DFT results

When Dy-doped polar orthorhombic Hf0.5Zr0.5O2 (Pca2₁) with Dy on 6.25% of cation sites and charge-compensating vacancies on 1.56% of O sites (zero stress, single Hf15Zr15Dy2O63 SQS, single domain, axis 1 ∥ long axis, axis 3 ∥ P (fluorite reference)) is calculated with DFT-LDA (remark: not checked against measurements), the piezoelectric modulus d33 is -3.1 pm/V, the piezoelectric modulus d31 is -0.1 pm/V, the piezoelectric modulus d32 is -2.7 pm/V, the piezoelectric modulus d15 is -1.2 pm/V, the piezoelectric modulus d24 is 8.5 pm/V and the film piezoelectric modulus d33,f under substrate clamping, along c is -4.14 pm/V.
When the gas-phase electron-impact dissociative ionization e + AlH(NiPr2) → Al(NiPr2)⁺ + H + 2e is calculated with r²SCAN-D4//ωB97X-D3(BJ) (remark: not checked against measurements), the 0 K thermochemical threshold energy is 9.10 eV.
We ran HSE06 on r²SCAN geometries on an O atom (bonded to 3 Zn; to 1 In and 3 Zn without the defect; 2.88 Å from the defect) at interstitial H (charge -1; as a hydroxyl; nearest metals In at 2.3 Å, Zn at 2.4 Å, Zn at 2.5 Å, Zn at 2.5 Å and Zn at 2.6 Å) in a-InZnO (In:Zn = 1:5) (remark: such values missed their lab check; a learned potential made the glass; metals trap two of the electrons, and in HSE06 such forms are almost never as stable as charge +1) and found that its ¹⁷O C_Q is 3.04 MHz.
We ran ωB97M-V//ωB97X-D3(BJ) on the gas-phase reaction Si(SiCl3)Cl2⁻ → SiCl2⁻ + SiCl3 (remark: not checked against measurements) and found that its dissociation energy at 0 K is 3.56 eV.
We ran optB88-vdW//rev-vdW-DF2 on the reaction tmeda* → CH3N(CH3)CH2CHN(CH3)CH3* + H* on Ni-terminated δ-Ni2Si(100) (axes b < a < c) (tmeda: tetramethylethylenediamine) (remark: not checked against measurements) and found that its reaction energy with each species adsorbed separately is 0.49 eV.
When Pca21-phase HfO2 doped with 3.12% Y and 3.12% Sc (cation-site basis) and containing 1.56% compensating O vacancies (O-site basis) (zero stress, single Hf30YScO63 SQS, single domain, axis 1 ∥ long axis, axis 3 ∥ P (fluorite reference)) is calculated with DFT-LDA (remark: not checked against measurements), the e33 is -1.35 C/m2, the e31 is -1.07 C/m2, the e32 is -1.23 C/m2, the e15 is -0.12 C/m2 and the e24 is 0.70 C/m2.
We ran DD-r²SCAN + one-dimensional multiphonon theory with HSE06 coupling on the point defect V_Si in zinc-blende GeSi (alloy with ordered site occupancy, spin-only moment 1 μ_B at charge state +1, 0 μ_B at charge state 0) (remark: the spin is unsure; a lower electronic state was found; from an extrapolated curve; near or past the s-wave limit, so it only shows fast capture; such values missed their lab check badly, and real capture can be far faster) and found that its direct MPE hole capture cross section at room temperature (initial charge 0) is 9e-14 cm².
When PtSc2 (Pnma) (r²SCAN meta-GGA geometry, axes labelled c, a, b from longest to shortest) is calculated with GGA-PBEsol, the average Fermi velocity is 1.96 ×10⁵ m/s.
When the reaction cyclo[C(C(C)(CH3))CHCHC(CH)CHCH]* → cyclo[C(C(C)(CH3))CHCHC(C)CHCH]* + H* on Ru(10-11) is calculated with optB88-vdW//rev-vdW-DF2 (remark: the same calculation in rev-vdW-DF2 missed its lab check), the reaction barrier measured from the adsorbed reactant is 0.70 eV.
We ran one-shot HSE06 on r²SCAN+rVV10 orbitals and geometries on an unsupported 6-cation-layer HfO2 (010) slab cleaved from the antipolar Pbca phase (ε_∥ = +3% (biaxial), both faces clean, (hkl) in the 10.0 × 5.2 × 5.0 Å setting) (remark: this method missed its lab check; the k-mesh can miss a band edge) and found that its mean bulk-based ionization potential (IP) of the top and bottom surfaces is 9.18 eV.
We ran a collision-limit estimate on ωB97M-V//PBE0-D3(BJ) on the gas-phase reaction TiF4(PMe3) → TiF4 + PMe3 (remark: not checked against measurements) and found that its log₁₀ of the upper-bound high-pressure-limit rate coefficient in s⁻¹ at 200 °C is 11.0, its log₁₀ of the upper-bound high-pressure-limit rate coefficient in s⁻¹ at 300 °C is 12.2 and its log₁₀ of the upper-bound high-pressure-limit rate coefficient in s⁻¹ at 400 °C is 13.0.
When Li and Si co-doped wurtzite GaN (2.08% and 4.17% of cation sites, respectively) (zero external stress, random alloy modelled by one Ga45Si2LiN48 SQS, no domain walls) is calculated with r²SCAN+rVV10 (remark: this method missed its lab check), the piezoelectric modulus d33 is 2.7 pm/V, the piezoelectric modulus d31 is -1.4 pm/V, the piezoelectric modulus d15 is -3.2 pm/V and the film piezoelectric modulus d33,f under substrate clamping, along c is 2.02 pm/V.